DFT results

| compound | system | functional | effective coordination number of Hf | mean bond length around Hf [Å] | effective coordination number of Zr | mean bond length around Zr [Å] | effective coordination number of O | mean bond length around O [Å] |
|---|---|---|---|---|---|---|---|---|
| non-polar orthorhombic (Pbcn) Hf0.5Zr0.5O2 with N on 3.12% of the anion sites and F on 3.12% of the anion sites | zero pressure, one Hf16Zr16O60N2F2 SQS | r2SCAN+rVV10 | 5.8 | 2.085 | 5.7 | 2.095 | 2.9 | 2.088 |
| polar o-phase (Pca21) Hf0.5Zr0.5O2 containing uncompensated O vacancies at a site concentration of 3.12% | (001) film, biaxial strain ε = -2%, one quasi-random cation arrangement in a Hf16Zr16O62 cell | r2SCAN+rVV10 | 6.7 | 2.116 | 6.4 | 2.124 | 3.4 | 2.118 |